Computed values

Ti2MnCo (P4/mmm) was studied in MACE-MPA-0 (machine-learned potential), where its formation energy equals -0.41 eV/atom.
MgZnCl4 (C2/m) was studied in PBE+D3(BJ), where its mean spacing of the layers equals 5.827 Å.
A neutral H interstitial in GaAl3O6 (R3) (40-atom cell, from the pure elements) was studied in SevenNet-l3i5 (machine-learned potential), where its formation energy equals 2.15 eV.
Within GGA-PBEsol, gamma-triphosphorus pentanitride is found to have a static dielectric constant of 10.3. When P3N5 (amorphous) is measured, the static permittivity is 4.4 (film, 298 K, plasma-deposited, independent of frequency).
Within GGA-PBEsol, the neutral Zr_{Ti} defect in Pb₃ZrTi₂O₉ (Cmm2, no. 35) (30-atom cell, from the pure elements) (remark: doubtful: it includes the strain energy of another functional's geometry) is found to have a formation energy of -0.88 eV.
Within GGA-PBEsol, the Pb_{Ga} defect in Li₂AuGa (F4̄3m, no. 216) (25% Pb) is found to have a density of states within about 0.4 eV of the Fermi level of 0.273 states/eV per atom.
Within r2SCAN meta-GGA, Ti2SiGeO8 (Immm) is found to have a lattice constant a of 5.688 Å, a lattice constant b of 6.306 Å and a lattice constant c of 6.344 Å.
Within GGA-PBE, a (110)-oriented L21 MnCo₂Si surface (3.9 Å film) is found to have a density of states within about 0.2 eV of the Fermi level of 0.871 states/eV per atom, a spin polarisation near the Fermi level of 11.51 % and a largest spin moment on one atom of 3.173 μB.
Within GGA-PBE, a (010)-oriented GaAl₂PAs₂ surface (Imm2, no. 44) (12.0 Å film) is found to have an ionization potential of 5.26 eV.
Sn₂PtS₂Se₄ (Cm, no. 8) was studied in GGA-PBE, where its calculated band gap equals 0.24 eV.
Zn₂SeTe (P3m1, no. 156) was studied in HSE06@PBE, where its calculated smallest direct gap equals 1.364 eV. In experiments on ZnSe0.5Te0.5 (alloy, F-43m), the band gap is 2.3 eV.
Ga₄AlSb₅ (Imm2, no. 44) was studied in DFT-LDA, where its lowest optical phonon at the zone centre (negative if imaginary) equals 46.59 cm⁻¹.